Simulation summary

Crystal; System; Method; Remark; Result
solid Hf(C16H36N4P2)(Me)2 (C16H36N4P2 has SMILES CC(C)(C)[N-]P1N(C(C)(C)C)P([N-]C(C)(C)C)N1C(C)(C)C); molecular crystal, space group P212121, 4 formula units per primitive cell, an ordered model of a disordered crystal; PBE0-D4//rev-vdW-DF2; the same calculation in rev-vdW-DF2 missed its lab check on differences between like compounds; "static sublimation energy without vibrational contributions 105.9 kJ mol⁻¹; subl. enthalpy (298 K, ΔE_static − 2RT approximation) 100.9 kJ mol⁻¹; DFT-D4 dispersion term in the electronic sublimation energy 122.4 kJ mol⁻¹"
solid Ga(C11H13N2O)(Me)2 (C11H13N2O has SMILES CC([O-])=CC(C)=NCc1ccccn1); molecular crystal, space group Pnma, 4 formula units per primitive cell, hypothetical packing copied from the Al analogue; rev-vdW-DF2; "this method missed its lab check on differences between like compounds; this functional's sublimation energies depend on the pseudopotentials"; "static sublimation energy without vibrational contributions 111.1 kJ mol⁻¹; subl. enthalpy (298 K, ΔE_static − 2RT approximation) 106.2 kJ mol⁻¹; crystal dissociation energy into unrelaxed monomers 128.3 kJ mol⁻¹; ΔE_relax (isolated molecule, crystal geometry → optimized geometry) -17.2 kJ mol⁻¹"
sublimation Al3(NMe2)3H6(s) → Al3(NMe2)3H6(g); molecular solid, P21/c, 4 f.u. per primitive cell; PBE0-D4//rev-vdW-DF2; the same calculation in rev-vdW-DF2 missed its lab check on differences between like compounds; "static sublimation energy without vibrational contributions 93.6 kJ mol⁻¹; solid-to-gas enthalpy change at 298 K 89.9 kJ mol⁻¹; DFT-D4 dispersion term in the electronic sublimation energy 80.9 kJ mol⁻¹"
solid Ga(C3H9As)Cl3 (C3H9As has SMILES C[As](C)C); molecular solid, P21/m, 2 f.u. per primitive cell; rev-vdW-DF2; "this method missed its lab check on differences between like compounds; this functional's sublimation energies depend on the pseudopotentials"; "static sublimation energy without vibrational contributions 118.1 kJ mol⁻¹; solid-to-gas enthalpy change at 298 K 112.7 kJ mol⁻¹; crystal dissociation energy into unrelaxed monomers 135.5 kJ mol⁻¹; ΔE_relax (isolated molecule, crystal geometry → optimized geometry) -17.3 kJ mol⁻¹"
sublimation Ga2(NHtBu)2Cl4(s) → Ga2(NHtBu)2Cl4(g); molecular solid, P21/c, 2 f.u. per primitive cell; r2SCAN+rVV10//rev-vdW-DF2; the same calculation in rev-vdW-DF2 missed its lab check on differences between like compounds; "static sublimation energy without vibrational contributions 125.7 kJ mol⁻¹; solid-to-gas enthalpy change at 298 K 121.8 kJ mol⁻¹"
solid Cr(C8H10)(CO)3 (C8H10 has SMILES Cc1cccc(C)c1); molecular crystal, space group P21/m, 2 formula units per primitive cell; r2SCAN-D4//rev-vdW-DF2; the same calculation in rev-vdW-DF2 missed its lab check on differences between like compounds; "static sublimation energy without vibrational contributions 102.2 kJ mol⁻¹; solid-to-gas enthalpy change at 298 K 96.2 kJ mol⁻¹; DFT-D4 dispersion term in the electronic sublimation energy 53.6 kJ mol⁻¹"
sublimation Ta2(OiPr)8(OMe)2(s) → Ta2(OiPr)8(OMe)2(g); P-1 phase, molecular solid, 1 formula unit in each primitive cell; r2SCAN-D4//rev-vdW-DF2; the same calculation in rev-vdW-DF2 missed its lab check on differences between like compounds; "static sublimation energy without vibrational contributions 124.6 kJ mol⁻¹; solid-to-gas enthalpy change at 298 K 122.2 kJ mol⁻¹; DFT-D4 dispersion term in the electronic sublimation energy 96.8 kJ mol⁻¹"
the sublimation Zn2(C6H19N4Si)2(Et)2(s) → Zn2(C6H19N4Si)2(Et)2(g) (C6H19N4Si has SMILES CN(C)[Si]([NH-])(N(C)C)N(C)C); molecular crystal, space group P21/c, 2 formula units per primitive cell; PBE0-D4//rev-vdW-DF2; the same calculation in rev-vdW-DF2 missed its lab check on differences between like compounds; "static sublimation energy without vibrational contributions 136.5 kJ mol⁻¹; subl. enthalpy (298 K, ΔE_static − 2RT approximation) 131.6 kJ mol⁻¹; DFT-D4 dispersion term in the electronic sublimation energy 152.7 kJ mol⁻¹"